DFT results

H2CdGeO4 [Pm], +0.5% biaxial strain in the (001) plane by PBEsol (remark: doubtful) => shortest Cd nearest-neighbour distance 2.213 angstrom